Simulation summary

C15 TaCo2 in Fd-3m; OFR2; m_spin(Co) 0.38 Bohr magnetons